Simulation summary

CH4N2Se (P-421m), +3% biaxial strain in the (001) plane / HSE06+D3 (remark: doubtful) / average electron effective mass: 1.88 m0